Eu2Co3RuSi4 (C222) was studied in SevenNet-l3i5 (machine-learned potential), where its polycrystalline transverse sound velocity equals 2.743 km s⁻¹ and its elastic-constant Debye temperature TD equals 361.0 K.

Within r²SCAN+D3(BJ), a 2D sheet of ordered WS₁.₅Te₀.₅ (C2/m) (1 layer) (remark: doubtful) is found to have a hole eff. mass (directional harmonic avg.) of 2.859 m_e.

Within HSE06, the (0001) surface of Ni3AuBi8 (R-3) (3.7 Å film) is found to have a work function of 3.90 eV.

Within PBEsol+D3(BJ), BrCsFI (I4/mmm) (remark: doubtful: it includes the strain energy of another functional's geometry) is found to have an enthalpy of formation of -1.64 eV per atom.

Within evGW0@r²SCAN, Sc_Ga in GaInO₃ II (1 in 6) is found to have a calculated max. energy gap near EF of 3.737 eV and a calculated HOMO-LUMO energy gap ΔEHL of 3.737 eV. Experiment gives undoped GaInO3 (β-Ga2O3 type, C2/m) a band gap of 3.3 eV (approximate).

Within PET-OMAD-S (machine-learned potential), Cs₂HgK₂Sb₂ (R-3m) is found to have an enthalpy of formation of -0.45 eV per atom.

Within AM05, Si_Ga (site 1 of 3) in ordered In₀.₅Ga₀.₃₇₅Al₀.₁₂₅Sb (Pm) (1 in 6) is found to have a calculated HOMO-LUMO energy gap ΔEHL of 0.000 eV.

BaCa2Mg2Sn2 (R-3m) was studied in HSE06, where its calculated E_gap equals 0.00 eV.